{"compound": "laitakarite (Bi4Se3)", "space_group": "R-3m", "system": "V substituting for Bi (3-fold site), 1 in 16", "method": "r²SCAN+D3(BJ)", "energy of substitution [eV]": 1.72}
{"compound": "Ni2TiNa2S4", "space_group": "C2/m, No. 12", "system": "(010) surface, 3.5 Å thick film", "method": "optB88-vdW", "remark": "doubtful: it includes the strain energy of another functional's geometry", "E_surf [J/m2]": 0.65}
{"compound": "V3Se2", "space_group": "I4/mmm, No. 139", "method": "r²SCAN+rVV10", "mean density of states in a window of roughly ±0.4 eV centred on EF [states/eV per atom]": 0.720}
{"compound": "Cs4Cu2SbBi", "space_group": "Amm2, No. 38", "system": "Zn replacing Cu, dopant: Zn, 25%", "method": "B1WC", "remark": "doubtful: a hybrid seldom loses a moment, so this one has probably kept a false state from its start", "calculated widest DOS gap near the Fermi level EF [eV]": 0.837, "calculated energy gap between occupied and unoccupied states [eV]": 0.000, "total magnetic moment per cell [μB]": 0.000, "highest spin magnetic moment among all atomic sites [μB]": 0.000}